| Crystal | Symmetry | Functional | Remark | Alloy formation enthalpy from the Pmm2 parent compounds W2MoReS8 and Ti2MoReS8 [meV per atom] |
|---|---|---|---|---|
| TiWMoReS8 | Pmm2, orthorhombic | PBE | doubtful: it includes the strain energy of another functional's geometry | -62.26 |